Ba2ScBiSn2O9 (Cmmm) | revTPSS (remark: doubtful) | orientationally averaged effective hole mass (harmonic average) 1.394 m₀
La2ZnPtO6 (R-3) | r²SCAN | orientationally averaged effective hole mass (harmonic average) 1.947 m₀ | total energy with respect to the P21/c structure 13.31 meV/atom
ScO2 (scandium dioxide) (C2/m), -1.2% biaxial strain in the (001) plane | BLYP (remark: doubtful) | orientationally averaged effective hole mass (harmonic average) 2.323 m₀
AcCd2BiO6 (R3), -3.6% biaxial strain in the (0001) plane | MGGAC (remark: doubtful) | orientationally averaged effective hole mass (harmonic average) 3.285 m₀
C6H4BBrO2 (C2/c), -0.75% biaxial strain in the (001) plane | r²SCAN (remark: doubtful) | orientationally averaged effective hole mass (harmonic average) 2.982 m₀
Ba3As2O8 (R-3m), on the lattice of Ba3Nb2O8 | r²SCAN | orientationally averaged effective hole mass (harmonic average) 2.587 m₀
Mg6PbO8 (Fm-3m) | r²SCAN-L (remark: doubtful) | orientationally averaged effective hole mass (harmonic average) 1.539 m₀
C4H11NO2 (P21/c) | LDA | orientationally averaged effective hole mass (harmonic average) 1.687 m₀
Y2SeO6 (I-42m), -3% biaxial strain in the (110) plane | r²SCAN (remark: doubtful) | orientationally averaged effective hole mass (harmonic average) 1.735 m₀
C7H6As2 (P21), on the lattice of C7H6P2 | MS0 (remark: doubtful) | orientationally averaged effective hole mass (harmonic average) 2.408 m₀
K2Al2S3Te (C2), on the lattice of Ag2Al2S3Te | PBEsol+D3(BJ) | orientationally averaged effective hole mass (harmonic average) 0.872 m₀
H4Hg2N2BrCl (Pmm2), +2.4% biaxial strain in the (001) plane, other dimensions held | PBEsol (remark: doubtful) | orientationally averaged effective hole mass (harmonic average) 0.853 m₀
dry ice (carbon dioxide), -1.5% uniaxial strain along [110] | r²SCAN+rVV10 | orientationally averaged effective hole mass (harmonic average) 5.122 m₀
wurtzite CdTe (P63mc), +3.6% shear strain between [11-20] and [1-100] | LDA | orientationally averaged effective hole mass (harmonic average) 0.159 m₀ | energy relative to the unstrained structure 1.768 meV/atom | shear stress 0.469 GPa [lab value: unstrained CdTe (F-43m): hole mass = 0.63 m_e]
hexagonal La2O3 (P-3m1), +1.2% shear strain between [0001] and [1-100] | PBEsol (remark: doubtful) | orientationally averaged effective hole mass (harmonic average) 1.534 m₀
ordered Zr0.5Ti0.5O2 (I41md) | PBEsol | orientationally averaged effective hole mass (harmonic average) 2.127 m₀
Al2Ga2S5Se (C2), +1.5% biaxial strain in the (001) plane, other dimensions held | PBEsol | orientationally averaged effective hole mass (harmonic average) 0.630 m₀ | average in-plane stress (tensile positive) 3.246 GPa
Fr3RbBrCl3 (Amm2) | PBEsol (remark: doubtful) | orientationally averaged effective hole mass (harmonic average) 1.402 m₀
NaScAg2Cl6 (R3) | HSE06 (remark: doubtful: two programs disagree under PBEsol) | orientationally averaged effective hole mass (harmonic average) 3.558 m₀
InSe (indium monoselenide), atomically thin sheet, -0.8% uniaxial strain along a shortest lattice vector | vdW-DF-C09 (remark: doubtful) | orientationally averaged effective hole mass (harmonic average) 3.986 m₀
MgZnS2 (P3m1) | r²SCAN | orientationally averaged effective hole mass (harmonic average) 0.550 m₀
ordered CdTe0.75Se0.25 (P-43m) | PBEsol | orientationally averaged effective hole mass (harmonic average) 0.130 m₀
RbTaF6 (rubidium hexafluorotantalate) (R-3m) | PBEsol (remark: doubtful) | orientationally averaged effective hole mass (harmonic average) 4.950 m₀
LiH3NCl (P21) | rev-vdW-DF2 | orientationally averaged effective hole mass (harmonic average) 1.767 m₀ | modulus of rigidity (Hill average) 7.92 GPa | modulus of elasticity (Hill average) 20.52 GPa | Poisson's ratio from the Hill-averaged bulk and shear moduli 0.296 | longitudinal wave velocity of the polycrystalline aggregate 4.401 km/s
ScHfNO2 (I212121), -1% biaxial strain in the (001) plane | mBEEF | orientationally averaged effective hole mass (harmonic average) 0.954 m₀
Cs2SrSnGeS4 (Cm) | mBEEF | orientationally averaged effective hole mass (harmonic average) 0.683 m₀
AgBaCoH6 (F-43m) | r²SCAN (remark: doubtful) | orientationally averaged effective hole mass (harmonic average) 4.394 m₀
21R-silicon carbide (R3m), +2.25% shear strain between [1-100] and [0001] | r²SCAN | orientationally averaged effective hole mass (harmonic average) 0.601 m₀ | energy relative to the unstrained structure 2.881 meV/atom | shear stress 3.975 GPa [lab value: SiC (6H, P63mc): hole mass = 1 m_e (p-type, Hall measurements)]
C6Cl2N2S4 (P21/c), at 4 GPa | HSE06+D3(BJ) (remark: doubtful) | orientationally averaged effective hole mass (harmonic average) 1.577 m₀
Li7TaO6 (R3) | r²SCAN-L | orientationally averaged effective hole mass (harmonic average) 1.261 m₀
Ga6Al2Se5S3 (P3m1), -1.5% biaxial strain in the (0001) plane | r²SCAN+D3(BJ) | orientationally averaged effective hole mass (harmonic average) 0.614 m₀ | energy relative to the unstrained structure 4.792 meV/atom | average in-plane stress (tensile positive) -2.139 GPa
Hf3Si4C7 (R3m) | r²SCAN (remark: doubtful) | orientationally averaged effective hole mass (harmonic average) 2.430 m₀